Crystal & Space group & Functional & Result \\
\hline
Mo1 O4 Rb2 & #12 & DFT-r2SCAN & rms displacement along one axis at 298 K (Rb) 0.148 Å; rms displacement along one axis at 298 K (Mo) 0.122 Å; rms displacement along one axis at 298 K (O) 0.166 Å \\
B2 YbCd & - & DFT-r2SCAN & rms displacement along one axis at 298 K (Yb) 0.106 Å; rms displacement along one axis at 298 K (Cd) 0.123 Å \\
B4 Ca2 Rh5 & #69 & DFT-r2SCAN & rms displacement along one axis at 298 K (Ca) 0.090 Å; rms displacement along one axis at 298 K (Rh) 0.064 Å; rms displacement along one axis at 298 K (B) 0.079 Å \\
Y2CuInS4 & Cmcm & DFT-r2SCAN & rms displacement along one axis at 298 K (Y) 0.087 Å; rms displacement along one axis at 298 K (Cu) 0.114 Å; rms displacement along one axis at 298 K (In) 0.197 Å; rms displacement along one axis at 298 K (S) 0.100 Å \\
Cs3 Sb1 Se3 & #198 & r²SCAN+rVV10 & rms displacement along one axis at 298 K (Cs) 0.192 Å; rms displacement along one axis at 298 K (Sb) 0.187 Å; rms displacement along one axis at 298 K (Se) 0.187 Å \\
M-fergusonite TbNbO₄ & - & DFT-r2SCAN & rms displacement along one axis at 298 K (Tb) 0.065 Å; rms displacement along one axis at 298 K (Nb) 0.063 Å; rms displacement along one axis at 298 K (O) 0.082 Å \\
Er2 Mg2 Ru1 & #139 & DFT-r2SCAN & rms displacement along one axis at 298 K (Er) 0.089 Å; rms displacement along one axis at 298 K (Mg) 0.118 Å; rms displacement along one axis at 298 K (Ru) 0.083 Å \\
B6 Ba2 O12 Sr1 & #167 & DFT-r2SCAN & rms displacement along one axis at 298 K (Ba) 0.106 Å; rms displacement along one axis at 298 K (Sr) 0.101 Å; rms displacement along one axis at 298 K (B) 0.107 Å; rms displacement along one axis at 298 K (O) 0.125 Å \\
Al8 C7 Zr1 & #166 & DFT-r2SCAN & rms displacement along one axis at 298 K (Zr) 0.063 Å; rms displacement along one axis at 298 K (Al) 0.064 Å; rms displacement along one axis at 298 K (C) 0.063 Å \\
Dy2 S4 Sr1 & #62 & DFT-r2SCAN & rms displacement along one axis at 298 K (Sr) 0.101 Å; rms displacement along one axis at 298 K (Dy) 0.085 Å; rms displacement along one axis at 298 K (S) 0.091 Å \\
As2 Mg1 O8 Sn1 & #12 & DFT-r2SCAN & rms displacement along one axis at 298 K (Mg) 0.088 Å; rms displacement along one axis at 298 K (Sn) 0.066 Å; rms displacement along one axis at 298 K (As) 0.066 Å; rms displacement along one axis at 298 K (O) 0.085 Å \\
K4 La3 Np1 Se8 & #166 & r²SCAN+rVV10 & rms displacement along one axis at 298 K (K) 0.131 Å; rms displacement along one axis at 298 K (La) 0.096 Å; rms displacement along one axis at 298 K (Np) 0.095 Å; rms displacement along one axis at 298 K (Se) 0.103 Å \\
Ag1 P2 Se6 V1 & #1 & r²SCAN+rVV10 & rms displacement along one axis at 298 K (Ag) 0.200 Å; rms displacement along one axis at 298 K (V) 0.102 Å; rms displacement along one axis at 298 K (P) 0.101 Å; rms displacement along one axis at 298 K (Se) 0.115 Å \\
AlSbO4 & I41md & DFT-r2SCAN & rms displacement along one axis at 298 K (Al) 0.058 Å; rms displacement along one axis at 298 K (Sb) 0.047 Å; rms displacement along one axis at 298 K (O) 0.065 Å \\
chalcomenite (CuSeO₃·2H₂O) & - & DFT-r2SCAN & rms displacement along one axis at 298 K (Cu) 0.103 Å; rms displacement along one axis at 298 K (H) 0.173 Å; rms displacement along one axis at 298 K (Se) 0.097 Å; rms displacement along one axis at 298 K (O) 0.127 Å \\
pyrite-type SiP2 & Pa-3 & DFT-r2SCAN & rms displacement along one axis at 298 K (Si) 0.070 Å; rms displacement along one axis at 298 K (P) 0.064 Å \\
GaI3 & P21/c & r²SCAN+rVV10 & rms displacement along one axis at 298 K (Ga) 0.167 Å; rms displacement along one axis at 298 K (I) 0.186 Å \\
Lu2Co(SO4)2(TeO3)2 & P-1 & r²SCAN+U & rms displacement along one axis at 298 K (Lu) 0.085 Å; rms displacement along one axis at 298 K (Co) 0.088 Å; rms displacement along one axis at 298 K (Te) 0.091 Å; rms displacement along one axis at 298 K (S) 0.087 Å; rms displacement along one axis at 298 K (O) 0.112 Å \\
Mg6MnO8 & Fm-3m & r²SCAN+U & rms displacement along one axis at 298 K (Mg) 0.065 Å; rms displacement along one axis at 298 K (Mn) 0.050 Å; rms displacement along one axis at 298 K (O) 0.063 Å \\
TiVF6 & R-3 & r²SCAN+U & rms displacement along one axis at 298 K (Ti) 0.082 Å; rms displacement along one axis at 298 K (V) 0.084 Å; rms displacement along one axis at 298 K (F) 0.124 Å \\
As2 Ta1 & #12 & DFT-r2SCAN & rms displacement along one axis at 298 K (Ta) 0.052 Å; rms displacement along one axis at 298 K (As) 0.063 Å \\
LiGeBO4 & I-4 & DFT-r2SCAN & rms displacement along one axis at 298 K (Li) 0.108 Å; rms displacement along one axis at 298 K (Ge) 0.062 Å; rms displacement along one axis at 298 K (B) 0.069 Å; rms displacement along one axis at 298 K (O) 0.077 Å \\
Rh₂O₃(II) & - & DFT-r2SCAN & rms displacement along one axis at 298 K (Rh) 0.046 Å; rms displacement along one axis at 298 K (O) 0.059 Å \\
La1 Rh1 Si2 & #63 & DFT-r2SCAN & rms displacement along one axis at 298 K (La) 0.075 Å; rms displacement along one axis at 298 K (Rh) 0.083 Å; rms displacement along one axis at 298 K (Si) 0.091 Å \\
rutile VO₂ & #136 & r²SCAN+U & rms displacement along one axis at 298 K (V) 0.069 Å; rms displacement along one axis at 298 K (O) 0.072 Å \\
Mg1 Nd1 Si2 & #141 & DFT-r2SCAN & rms displacement along one axis at 298 K (Nd) 0.077 Å; rms displacement along one axis at 298 K (Mg) 0.096 Å; rms displacement along one axis at 298 K (Si) 0.082 Å \\
In3 Te8 Ti1 Y3 & #166 & r²SCAN+rVV10 & rms displacement along one axis at 298 K (Y) 0.105 Å; rms displacement along one axis at 298 K (In) 0.143 Å; rms displacement along one axis at 298 K (Ti) 0.113 Å; rms displacement along one axis at 298 K (Te) 0.107 Å \\
Ba4 Ca1 Mn2 Mo1 O12 & #160 & r²SCAN+U & rms displacement along one axis at 298 K (Ba) 0.096 Å; rms displacement along one axis at 298 K (Ca) 0.071 Å; rms displacement along one axis at 298 K (Mn) 0.069 Å; rms displacement along one axis at 298 K (Mo) 0.072 Å; rms displacement along one axis at 298 K (O) 0.107 Å \\
Ca1 O6 Sc2 Ti1 & #146 & DFT-r2SCAN & rms displacement along one axis at 298 K (Ca) 0.082 Å; rms displacement along one axis at 298 K (Sc) 0.068 Å; rms displacement along one axis at 298 K (Ti) 0.065 Å; rms displacement along one axis at 298 K (O) 0.077 Å \\
O7 Pt2 Sc2 & #227 & DFT-r2SCAN & rms displacement along one axis at 298 K (Pt) 0.044 Å; rms displacement along one axis at 298 K (Sc) 0.070 Å; rms displacement along one axis at 298 K (O) 0.066 Å \\
OsTe2 & Pnnm & DFT-r2SCAN & rms displacement along one axis at 298 K (Os) 0.053 Å; rms displacement along one axis at 298 K (Te) 0.059 Å \\
Ag1 Cu1 Si1 Te4 Zn1 & #82 & r²SCAN+rVV10 & rms displacement along one axis at 298 K (Ag) 0.155 Å; rms displacement along one axis at 298 K (Cu) 0.136 Å; rms displacement along one axis at 298 K (Zn) 0.132 Å; rms displacement along one axis at 298 K (Si) 0.104 Å; rms displacement along one axis at 298 K (Te) 0.113 Å \\